Calculated properties

According to DFT-r2SCAN, Rb3Sc(BO3)2 [P-3m1] has a ΔEf of -2.61 eV/atom.